Calculated properties

Calculations on Mo(CO)6 adsorbed on a full inhibitor layer of 1,2,4-triazole (bound by triazole → C2H2N3* + ½ H2; 5.6 per nm²) on bare TiN(100) (1.78 nm² cell, gas at 10 Pa) with transition-state theory on optB88-vdW//r²SCAN+rVV10 (remark: not checked against measurements; with estimated vibrations) yield a log10 of the equilibrium fractional coverage by the intact molecule, ignoring reactions (250 °C) of -6.2.
Calculations on bis(ethylcyclopentadienyl)ruthenium adsorbed on a full inhibitor layer of aniline (bound by aniline → C6H6N* + ½ H2; 4.0 per nm²), less one molecule per cell, on Ru(0001)-(2×2)-O (0.25 ML, hcp sites) (1.76 nm² surface unit cell) with r²SCAN+rVV10 (remark: not checked against measurements) yield a molecular adsorption energy (negative if bound) of -0.87 eV.
With optB88-vdW//r²SCAN+rVV10, we obtain for the reaction [C2H2N3]* + HfCp(NMe2)3 → NMe2* + [C2H2N3]Hf(C5H5)(NMe2)2* (HfCp(NMe2)3 = (cyclopentadienyl)tris(dimethylamido)hafnium) at a full inhibitor layer of 1,2,4-triazole (bound by triazole + OH* → C2H2N3* + H2O; 4.2 per nm²), less one molecule per cell, on amorphous HfO2 surface with an OH density of 6.7 nm⁻² (1.19 nm² surface unit cell) (remark: not checked against measurements; an unconfirmed saddle; one patch of a glass that a learned potential made) a transition-state energy (relative to the separated reactants) of 0.25 eV and an activation barrier (from the adsorbed state) of 1.47 eV.
With rev-vdW-DF2//r²SCAN+rVV10, we obtain for trichloro(cyclopentadienyl)hafnium adsorbed on a full inhibitor layer of butanethiol (bound by BuSH → C4H9S* + ½ H2; 6.1 per nm²), less one molecule per cell, on bare W(110) (1.48 nm² cell) (remark: not checked against measurements; the reference layer relaxed to a lower form) a molecular adsorption energy (negative if bound) of -0.43 eV.
With transition-state theory on rev-vdW-DF2//r²SCAN+rVV10, we obtain for the reaction Hf(NMe2)4 → Hf(NMe2)3* + NMe2* (Hf(NMe2)4 = tetrakis(dimethylamido)hafnium) at a full inhibitor layer of isopropanol (bound by iPrOH → C3H7O* + ½ H2; 3.4 per nm²), less one molecule per cell, on clean (111) surface of copper (1.48 nm² supercell, gas pressure 10 Pa) (remark: not checked against measurements; an unconfirmed saddle; the inhibitors move aside, over an unknown barrier; with estimated vibrations) a log10 of the rate constant of the reaction from the adsorbed state in s⁻¹ (250 °C) of -4.8.
With transition-state theory on r²SCAN+rVV10, we obtain for tetrakis(dimethylamido)hafnium adsorbed on a full inhibitor layer of octylphosphonic acid (bound by OctPO3H2 + OH* → PC8H18O3* + H2O; 4.1 per nm²) on amorphous SiO2 surface with an OH density of 4.1 nm⁻² (1.45 nm² supercell, gas pressure 10 Pa) (remark: not checked against measurements; one patch of a glass that a learned potential made; the slab has a lower form; with estimated vibrations) a log10 of the equilibrium fractional coverage by the intact molecule, ignoring reactions (250 °C) of -8.4.